Computed values

formula & symmetry & method & volume per atom [A^3/atom] \\
\hline
SnCGeSi5 & Pmm2 & HSE & 19.0 \\